DFT results

At the vdW-DF level, the monoclinic PtNi6Zn2 (100) surface in No. 12 (15.1 Å film) shows a work function of 3.86 eV.

According to AM05, the (11-20) surface of PdNiCu2 in R-3m (6.5 Å film) has a work function of 4.31 eV.

At the HSE level, the orthorhombic ZrMnP (010) surface in No. 62 (7.2 Å film) (remark: doubtful) shows a work function of 3.89 eV.

At the LDA level, the alpha2-Ti3Al (10-10) surface (14.8 Å film) shows a work function of 3.41 eV.